Computed values

H/Si(100)-(2×1) with one H at each end of every dimer, reaction Si-H* + Ga(NMe2)3 → Si-Ga(NMe2)2* + HNMe2 (ligand exchange on a hydrogen-ended surface), periodic cell with a 1.18 nm² cross section by transition-state theory on rev-vdW-DF2//r2SCAN+rVV10 (remark: not checked against measurements) → log10 of the rate constant of crossing the barrier in s⁻¹ (from the adsorbed state, 100 °C) 5.1, log10 of the rate constant of crossing the barrier in s⁻¹ (from the adsorbed state, 200 °C) 6.8, log10 of the rate constant of crossing the barrier in s⁻¹ (from the adsorbed state, 300 °C) 7.9, log10 of the rate constant of crossing the barrier in s⁻¹ (from the adsorbed state, 400 °C) 8.7
O at an interstitial site near the interface between (0001)-oriented 4H-SiC and its Al2O3 overlayer, 0.5 Å into the amorphous Al2O3 from interface 2, the C face, (000-1), of 4H-SiC against Al2O3, bonded to 3 Al at charge 0, bonded to 4 Al at charge -2 by r2SCAN (remark: one site in one model; includes a wider rearrangement of the stack; the defect moves or rebonds away from this site; not converged with the cell's size; its depth differs with its charge; the same calculation in HSE06 missed its lab check) → transition level above valence band of 4H-SiC (0/-2) 0.70 eV
bare MgO(100), etch step SOCl2(g) → Cl (on 1 Mg) + SOCl (on 2 Mg and 1 O), with the surface's Mg-O parted (SOCl2 breaking its S-Cl bond), 1.41 nm² cell by r2SCAN+rVV10 (remark: not checked against measurements; a lower path may exist) → activation barrier (from the adsorbed state) 0.72 eV, transition-state energy (relative to the separated reactants) -0.07 eV, reverse barrier 1.39 eV, overall barrier (largest rise from any state to a later one) 0.72 eV
a single W adatom on monolayer WS2 under 1.5% of biaxial tension by rev-vdW-DF2 (remark: the same calculation in r2SCAN+rVV10 missed its lab check on metal adatoms; a closer site of lower spin may have been missed; the adatom is metastable, as it's lower once it enters or rearranges the surface) → adsorption energy from the free atom (negative if bound) -1.707 eV
Cl on O's site in amorphous In-Ga-Zn oxide (In:Ga:Zn = 2:3:1), Fermi level at the conduction band minimum, against ½Cl2 and ½O2 by r2SCAN (remark: a learned potential made the glass; not checked against measurements) → standard deviation over sites of the formation energy (charge +1) 0.35 eV
(0001)-oriented hexagonal TiSi2 surface (space group P6222, No. 180), structure type C40, slab: 19.7 Å, surface cell: 1×1, relaxed, layer spacing at cleavage plane: 2.19 Å, termination: Ti + Si on each face, site: Si, depth below topmost atom: 2.22 Å by r2SCAN → outward displacement from the bulk site -0.02 Å, lateral displacement from the bulk site 0.03 Å, Bader charge -0.59 e, shortest Si-Si distance 2.527 Å
lone aluminum adatom at an A step on Al(111) whose edge has zinc in every second site by RPBE (remark: the adatom is metastable, as it's lower once it enters or rearranges the surface; the added element's arrangement is assumed) → energy at the step's foot relative to the terrace -0.618 eV
bilayer of GaSe-type GaInTe2 (Te-Ga-In-Te from the bottom) in AbbA AbbA stacking, stacking sequence read from the bottom up, capital letters denote anions by optB86b-vdW (remark: not checked against measurements) → electrostatic potential step (vacuum above minus below) -150.1 mV
wurtzite ZnO(10-10) bearing 11.9 F per nm² after fluorination, C atom (in C2H6Al; bonded to 3 H and Al, and to Zn of the surface) of reacted AlMe2Cl (split into C2H6Al (on F, O and Zn) and Cl (on Zn)), coverage 0.75 × 10¹⁴ cm⁻² by r2SCAN on r2SCAN+rVV10 geometries (remark: the surface is metastable, as it has a lower form; other products may be lower) → Bader charge of C (ground state) -0.86 e, Bader charge of C (with the core hole, counting its charge) -1.42 e, adsorbate's gain of Bader electrons with the core hole (which overstates the charge transfer) 0.27
activated complex through which CH3OH oxidatively adds to Co(CH2CHCH2)(CO)2 in the gas phase to yield CoH(CH2CHCH2)(CH3O)(CO)2, on the singlet potential energy surface by ωB97X-D3(BJ) → magnitude of the imaginary frequency 946 cm-1, total Hirshfeld charge on the first reactant's atoms 0.18 e
the reaction CH2CCCCH* → CH2CCC* + CH* on Co/Si-terminated CoSi2(110) by optB88-vdW//rev-vdW-DF2 (remark: not checked against measurements) → reaction energy (each species adsorbed separately) 0.20 eV
amorphous oxide with a metal composition of In:Ga:Zn = 4:2:3, In atom (bonded to 6 O; 3.97 Å from the defect) at an O vacancy holding one H (charge -1; as H on metal; the missing O was bonded to 3 In and 1 Zn; nearest metals In at 2.0 Å, In at 2.0 Å, Zn at 2.3 Å, In at 2.7 Å and Zn at 3.2 Å) by r2SCAN (remark: such values missed their lab check, which had only other elements; a learned potential made the glass; it may ionize in a larger cell; metals trap two of the electrons, and in HSE06 such forms are almost never as stable as charge +1) → quadrupole coupling C_Q of ¹¹⁵In -174 MHz, field-gradient asymmetry η 0.74
Pd2Si (space group P-62m), free-standing 0.55 nm thick (0001) film, 3 atomic layers, both faces Pd/Si-terminated and cut 1.75 Å above the next Pd/Si layer, 300 K, current along [1-100] by r2SCAN (remark: not checked against measurements) → ratio to the bulk's conductivity (at the same constant relaxation time) 1.48
one Mo atom on a free-standing trigonal-prismatic (1H) MoTe2 monolayer missing one Te atom from its upper face by HSE06+rVV10 on r2SCAN+rVV10 geometries (remark: the same calculation in r2SCAN+rVV10 missed its lab check) → binding energy (at its deepest site, against the free atom, positive if bound) 4.69 eV, energy relative to the free atom (at the transition state for passing through) -2.53 eV, energy relative to an adatom on the pristine sheet (at its deepest site) -3.52 eV, energy relative to an adatom on the pristine sheet (at the transition state for passing through) -1.35 eV
amorphous oxide with a metal composition of In:Ga:Zn = 1:2:1, O atom (bonded to 1 In and 2 Ga; 2.07 Å from the defect) at an O vacancy (charge +2; the missing O was bonded to 1 In and 3 Ga; nearest metals In at 2.0 Å, Ga at 2.3 Å, Ga at 2.3 Å, Ga at 2.6 Å and Ga at 3.4 Å) by r2SCAN (remark: such values missed their lab check; a learned potential made the glass; includes a lasting rearrangement of the glass) → quadrupole coupling C_Q of ¹⁷O 5.77 MHz, field-gradient asymmetry η 0.48
cubic ZnTe, (Vac_Te–H_i) defect complex, orthorhombic C_2v center, charge q = +1 by RPBE at r2SCAN's lattice → mean distance from H to 2 Zn neighbours (for the defect's H, 64-site cell, one k-point) 1.789 Å
gaseous Hf(NMe2)2(SMe), name: bis(dimethylamido)(methanethiolato)hafnium by ωB97M-V//ωB97X-D3(BJ) (remark: not checked against measurements) → adiabatic ionization energy 5.57 eV
h-BN (space group P63/mmc), N on B's site next to interstitial H, at the measured lattice, charge -2, spin 1/2, about C1 symmetry, nucleus: B with 4 N at 1.53 to 1.56 Å, 1.56 Å from the atom with the most spin by HSE06 → quadrupole coupling eQVzz/h of ¹¹B 0.74 MHz, field-gradient asymmetry η 0.10, net spin on the atom (in its Voronoi cell) 0.000 electrons, net s spin on the atom (in its PAW sphere) -0.003 electrons, net p spin on the atom (in its PAW sphere) -0.011 electrons
anatase TiO2 (space group I41/amd), Cr on Ti's site, charge -1, spin 3/2, about D2d symmetry, nucleus: Ti with 6 O at 1.90 to 2.01 Å, 3.01 Å from the atom with the most spin, mean of 4 alike by r2SCAN on HSE06 geometries (remark: hardly checked against measurements for such a metal; in a test radical the isotropic part was over 25% off the all-electron value) → isotropic ⁴⁷Ti hyperfine coupling a -1.27 MHz, axial ⁴⁷Ti hyperfine coupling b (A∥ = a + 2b) -0.17 MHz
P on Si's site with added H near the interface of SiO2 on Si(001) (model 3), 7.7 Å into the Si from interface 1 by HSE06 (remark: one site in one model; not checked against measurements) → binding energy (positive if bound) relative to a free H atom (charge +1 before and after) 0.67 eV
wurtzite GaN (space group P63mc, No. 186), (Fe_Ga–Vac_Ga) defect complex, net magnetization 5 μB (q = -1), 6 μB (q = -2) by DD-r2SCAN (remark: may be a broken-symmetry spin state; the spin is unsure; such values missed their lab check) → relaxation energy (charge -1, from the geometry of charge -2) 0.48 eV, Huang Rhys factor (charge -1, from the geometry of charge -2) 9.9, effective phonon energy (charge -1, along the -1/-2 configuration coordinate) 41 meV, relaxation energy (charge -2, from the geometry of charge -1) 0.51 eV, Huang Rhys factor (charge -2, from the geometry of charge -1) 10, effective phonon energy (charge -2, along the -1/-2 configuration coordinate) 43 meV
m-HfO2, F_i, q = -1, defect density 1×10²⁰ cm⁻³, RTA at 300 K, without phonon-carrier scattering by r2SCAN + T-matrix and Boltzmann transport (remark: this method missed its lab check on dopants that give free carriers; the defect's scattering is probably a little low; the host's anharmonic force constants fit less well than usual) → phonon frequency (below which 50% of the heat is carried) 2.2 THz, phonon mean free path (below which 50% of the heat is carried) 32 nm
O vacancy near the a-Al2O3/SnO(001) interface, 1.1 Å into the amorphous Al2O3 from interface 1, total charge 0, reaction: the O vacancy + H2 → 2 H on its cations by r2SCAN+rVV10 (remark: one path at one site in one model; only H's modes are counted; not checked against measurements) → zero-point correction to the forward barrier (with hydrogen) -0.030 eV, zero-point correction to the forward barrier (with deuterium) -0.021 eV, zero-point correction to the reverse barrier (with hydrogen) -0.070 eV, zero-point correction to the reverse barrier (with deuterium) -0.049 eV, zero-point correction to the reaction energy (with hydrogen) 0.040 eV, zero-point correction to the reaction energy (with deuterium) 0.028 eV
zinc-blende GaAs (space group F-43m, No. 216), Os_Ga, charge 0, spin 1/2, about C3v symmetry, nucleus: As with 4 Ga at 2.45 to 2.46 Å, 6.24 Å from the atom with the most spin, mean of 3 alike by PBEsol on HSE06 geometries (remark: sensitive to the k-mesh; the isotropic part lacks core polarization; in a test radical the isotropic part was over 25% off the all-electron value) → isotropic ⁷⁵As hyperfine coupling a 86.2 MHz, axial ⁷⁵As hyperfine coupling b (A∥ = a + 2b) 5.60 MHz
Cl transfer to the surface (SiCl4* → SiCl3* + Cl*) on the Si-terminated (112) slab of tetragonal WSi2 with a preadsorbed Br layer of 6.4 atoms nm⁻², simulation cell of 1.24 nm² in the surface plane by rev-vdW-DF2 (remark: this method missed its lab check on clean surfaces' barriers; the layer has a lower arrangement that the search missed; the surface itself rearranges; counts from the reactant's rearranged layer; the top may be too high, as its layer is in a higher form than the reactant's; the clean surface's value is doubtful; it binds differently on the clean surface) → energy of the transition state less that on the clean surface, both relative to the gas 1.51 eV
reaction EtCpH* → (EtCp)* + H* on Si-terminated NiSi2(111) precovered with 13.0 Si per nm², 1.15 nm² cell, EtCpH: 1-ethylcyclopentadiene by RPBE//rev-vdW-DF2 (remark: the barrier may be too high, as the path starts above the reactants' lowest state; the surface itself rearranges) → energy of the transition state relative to the gas-phase reactant 1.01 eV, energy of the transition state less that on the clean surface, both relative to the gas 0.29 eV
a-InZnO (In:Zn = 1:5), O atom (bonded to 4 Zn; 3.91 Å from the defect) at an O vacancy with one H 2.3 Å away (charge -1; as H on metal; the missing O was bonded to 1 In and 4 Zn; the metals nearest to the vacant site are Zn at 1.5 Å, Zn at 1.7 Å, Zn at 2.0 Å, Zn at 2.4 Å and In at 2.4 Å) by r2SCAN (remark: such values missed their lab check; a learned potential made the glass; it may ionize in a larger cell; metals trap two of the electrons, and in HSE06 such forms are almost never as stable as charge +1) → quadrupole coupling C_Q of ¹⁷O -1.99 MHz, field-gradient asymmetry η 0.52
diamond-cubic Ge, (Ga_Ge–Vac_Ge) defect complex, at the measured lattice, charge -3, atom: Ge with 4 Ge at 2.49 to 3.20 Å, 2.0 Å from the defect by HSE06 ΔSCF on r2SCAN geometries (remark: such values missed their lab check; one k-point can split like atoms by about 0.3 eV) → core-level Ge 2p binding-energy shift (relative to the perfect crystal) -1.20 eV
diffusion of the pair of substitutional Mo and a vacancy on Ni sites in bulk CsCl-type NiAl by RPBE (remark: not checked against measurements) → migration barrier 2.35 eV
reaction CH3OH* → CH3* + OH* on Ru(0001) precovered with 2.9 tmm per nm², 1.02 nm² cell, tmm: trimethylenemethane by optB88-vdW//rev-vdW-DF2 (remark: the same calculation in rev-vdW-DF2 missed its lab check on clean surfaces' barriers; a lower path, on which other bonds change too, may exist; only an estimate, as no saddle converged) → activation barrier from the adsorbed reactant 1.88 eV, reverse activation barrier from the separately adsorbed products 2.25 eV, energy of the transition state relative to the gas-phase reactant 1.55 eV
regular Ge-Ge bond near the nitrided GeO2/Ge(001) interface, a-GeO2 side, 0.1 Å from interface 2, local coordination 3 Ge + 1 O by TASK (remark: one site in one model; one charge is only metastable; not converged with the cell's size; the same calculation in HSE06 missed its lab check) → transition level above valence band of Ge (0/-1) 1.77 eV
amorphous oxide with a metal composition of In:Ga:Zn = 5:1:6, Zn atom (bonded to 4 O; 2.45 Å from the defect) at an O vacancy holding two H (charge 0; as two H on metals; the missing O was bonded to 1 In and 2 Zn; nearest metals Zn at 1.9 Å, In at 2.1 Å, Zn at 2.1 Å, Zn at 2.8 Å and Zn at 3.0 Å) by HSE06 on r2SCAN geometries (remark: such values missed their lab check; a learned potential made the glass; includes a lasting rearrangement of the glass) → quadrupole coupling C_Q of ⁶⁷Zn 25.2 MHz